1. Ni1 P2 S6 [C2]: r2SCAN+rVV10 nearest-neighbour bond length d(P–S) 2.03 Å, nearest-neighbour bond length d(Ni–S) 2.32 Å